Within HSE06, a nearest-neighbor Y_Hf–Li_i pair in monoclinic HfO2 (charge +1, spin 1/2, about C1 symmetry, nucleus: Hf with 7 O at 2.04 to 2.20 Å, 2.1 Å from the atom with the most spin) (remark: a lower, rearranged state exists; the isotropic part lacks core polarization) is found to have an isotropic hyperfine coupling constant of ¹⁷⁷Hf of -20.7 MHz and a ¹⁷⁷Hf anisotropic hyperfine parameter b (A∥ = a + 2b) of -0.76 MHz.